Calculations on In3Ga3SSe5 [No. 8] ((001) plane strained biaxially by +1%) with r2SCAN+D3(BJ) (remark: without LO-TO splitting) yield a top zone-centre optical mode of 319 cm⁻¹.